Calculated properties

## trigonal AlGaNP (space group P3m1), biaxially strained by +2% in the (0001) plane, cell otherwise fixed
HSE06 hybrid DFT results
calculated bandgap: 0.17 eV

## monoclinic TaHfS2Se2 (space group Pm), (100)-plane biaxial strain: +1.5%
PBE+D3(BJ) results
N(E) within ~0.2 eV of EF: 0.367 states/eV per atom
E(ε) − E(0): 4.883 meV/atom
direction-averaged in-plane stress σip (positive for tension): 2.450 GPa